Computed values

Formula  Symmetry  Case  Theory  Density of states within about 0.4 eV of the Fermi level [states/eV per atom]
tetragonal Ca1 Ir2 Si1  I4₁/amd  Al_Si center, 1 in 8  DFT (PBEsol)  0.445